Computed values

## SiO2 on Si0.5Ge0.5(001) strained to Si, Si dangling bond (backed by two Si and one Ge, a centre of the Pb family) near the interface, 0.9 Å into the Si0.5Ge0.5 from interface 1
HSE06 results
remark: one site in one model; this method failed its lab check on Si and SiC
ε_vert(0→-1) − E_VBM(Si₀.₅Ge₀.₅): 0.74 eV
energy gained by relaxing the defect in charge state -1 from the geometry of charge state 0: 0.43 eV
ε_vert(-1→0) − E_VBM(Si₀.₅Ge₀.₅): -0.08 eV
energy gained by relaxing the defect in charge state 0 from the geometry of charge state -1: 0.39 eV
configuration coordinate displacement ΔQ for the 0/-1 transition: 3.3 amu^½ Å

## W in Im-3m, step along [1-11] on the (110) surface, unreconstructed, one layer high, from the vicinal (3 2 -1) surface with terraces 6.4 Å wide
PBEsol results
remark: such dipoles came out smaller than the few measured ones
step dipole per period along the edge (positive values lower the work function): 0.186 D

## amorphous ternary oxide containing indium and zinc in a mole ratio of 5 to 1, In atom (bonded to 5 O at 2.04 to 2.18 Å), pristine, quenched model 1
LAK on r2SCAN geometries results
remark: such values missed their lab check, which had only other elements; a learned potential made the glass
C_Q(¹¹⁵In): -231 MHz

## gas-phase dissociative ionization e⁻ + GaMe2(nPr) → GaMe(nPr)⁺ + CH3 + 2 e⁻
r2SCAN-D4//ωB97X-D3(BJ) results
remark: not checked against measurements
0 K thermochemical limit for the reaction: 8.79 eV

## ZrN in Fm-3m, Ru on Zr's site, rich limits set by the pure elements or spontaneous vacancies, ignoring other compounds
RPBE on r2SCAN geometries results
remark: not checked against measurements
solution energy of Ru under Zr-rich conditions, relative to bulk Ru: 4.15 eV
solution energy of Ru under N-rich conditions, relative to bulk Ru: 2.18 eV

## the gas-phase dissociative electron attachment e⁻ + IrS2 → IrS⁻ + S
CCSD(T)//ωB97X-D3(BJ) results
remark: not checked against measurements; some of this molecule's thresholds have a large triples correction
0 K thermochemical limit for the reaction: 2.01 eV

## otherwise bare β2(2×4)-reconstructed GaAs(001) surface, reaction AsH2* + H* → AsH* + H2(g) (elimination from an adsorbed fragment; the group's H leaves with the other site's H) at a threefold atom at the trench's edge and the dimer atom that it bears (Ga-AsH2 and As-H), 2.55 nm² supercell
transition-state theory on rev-vdW-DF2//r2SCAN+rVV10 results
remark: not checked against measurements
log₁₀ of the first-order rate constant for barrier crossing at 400 °C, in s⁻¹: 2.3
log₁₀ of the first-order rate constant for barrier crossing at 550 °C, in s⁻¹: 4.5
log₁₀ of the first-order rate constant for barrier crossing at 700 °C, in s⁻¹: 6.0

## the gas-phase ion-pair formation e⁻ + Si(NH2)(OMe)2 → Si(OMe)2⁺ + NH2⁻ + e⁻
r2SCAN-D4//ωB97X-D3(BJ) results
remark: not checked against measurements
0 K thermochemical limit for the reaction: 10.31 eV

## unsupported 2-cation-layer (010) slab cleaved from ferroelectric o-HfO₂ (Pca21), polar axis ∥ c, adsorbate-free
HSE06 on r2SCAN+rVV10 geometries results
remark: not checked against measurements; the k-mesh can miss a band edge
bulk-referenced electron affinity (average of the two surfaces): 2.09 eV

## a-InGaZnO (In:Ga:Zn = 2:1:2) with one O atom replaced by N, O site, original bond lengths 1.82 Å (Ga) and 2.17, 2.27, 2.31 Å (In)
r²SCAN results
remark: a learned potential made the glass; not checked against measurements, and a related check on crystals missed; a single hole may be bound too weakly; one site in one model
charge-state transition level (+/0) under the CBM: 0.99 eV
charge-state transition level (0/-) under the CBM: 1.00 eV
charge-state transition level (+/0) referenced to the VBM: 0.22 eV
charge-state transition level (0/-) referenced to the VBM: 0.20 eV

## the reaction COOH* → CO* + OH* on Si-terminated tetragonal WSi2(112)
RPBE//rev-vdW-DF2 results
remark: not checked against measurements
reaction energy E_rxn, non-interacting separate adsorbates: -0.92 eV

## α-quartz SiO2 in P3221, interstitial Pt, charge -1, spin 1/2, about C1 symmetry, nucleus: O with 2 Si at 1.61 to 1.64 Å, 3.12 Å from the atom with the most spin
HSE06 results
remark: this charge is never the stable one
isotropic ¹⁷O hyperfine constant A_iso: -37.3 MHz
b(¹⁷O) in A∥ = a + 2b: -2.71 MHz
quadrupolar coupling constant χ of oxygen-17: -5.51 MHz
EFG asymmetry parameter η: 0.22
spin density integrated over the atom's Voronoi cell: 0.040 electrons
local s-channel spin population (PAW-sphere projection): 0.004 electrons

## C-type dysprosium oxide, W_Dy, site 8a, first coordination shell 6 × O, average site–O distance 2.28 Å
DD-RSH-CAM results
remark: spin-orbit coupling matters here, and is left out; less sure for a partly filled d or f shell; the host's gap may be too wide
charge-state transition level (3+/2+) referenced to the VBM: 3.47 eV
charge-state transition level (3+/2+) under the CBM: 3.27 eV
charge-state transition level (2+/+) referenced to the VBM: 4.33 eV
charge-state transition level (2+/+) under the CBM: 2.41 eV
charge-state transition level (+/0) referenced to the VBM: 4.97 eV
charge-state transition level (+/0) under the CBM: 1.77 eV

## bare TiN(100) surface, ordered monolayer of the thiol C11H24OS (R-SH → RS* + ½ H2, R = 11-hydroxyundecyl), Γ = 3.2 molecules nm⁻², 2/cell
optB88-vdW on rev-vdW-DF2 geometries results
remark: this kind of calculation missed its lab check; such changes were mostly too negative; noisy by about 0.05 eV
Φ_coated − Φ_uncoated: 1.04 eV

## amorphous InGaZnO4 of low density (5.24 g/cm³), O atom (of those within 4 Å) whose 1s level changes most at an O vacancy (charge +2)
HSE06 on r2SCAN geometries results
remark: such values missed their lab check; a learned potential made the glass; some sites aren't minima in HSE06; most sites include a lasting rearrangement of the glass
mean absolute ¹⁷O NQCC (C_Q) for the 3 sites with a first coordination shell of 2 In and 1 Zn: 4.34 MHz
mean absolute ¹⁷O NQCC (C_Q) for the 3 sites with a first coordination shell of 2 In and 2 Zn: 2.81 MHz
size of the quadrupole coupling C_Q of ¹⁷O (mean over the 5 sites where it's bonded to 1 In, 1 Ga and 1 Zn): 6.10 MHz

## the gas-phase dissociative ionization e⁻ + CH3F → CH3⁺ + F + 2 e⁻
ωB97M-V//ωB97X-D3(BJ) results
0 K thermochemical limit for the reaction: 14.46 eV